Calculated properties

r²SCAN predicts that a 2D sheet of ScTeCl has an average nearest-neighbour interatomic distance of 2.450 Å, a thickness d from the bottommost to the topmost atom of 5.908 Å, a unit cell dimension a of 4.480 Å and a unit-cell parameter b of 6.240 Å.
GGA-PBEsol predicts that a 2D sheet of TiZrBi2Br2 has a spin polarisation near the Fermi level of 10.35 % and a max. atomic spin moment ms of 0.377 μB.